Calculated properties

Task: estimate the DFT (r2SCAN) result for tetragonal W2RhAl5 [P4/mmm].
Answer: formation energy -0.1 eV/atom

Q: What does DFT (r2SCAN) give for fluorite-type AuGa2 (+3% (001) biaxial strain, out-of-plane dimension fixed)?
A: The density of states within about 0.2 eV of the Fermi level is 0.317 states/eV per atom, the mean Fermi velocity is 11.41 10⁵ m/s and the mean in-plane stress, positive in tension is 4.784 GPa.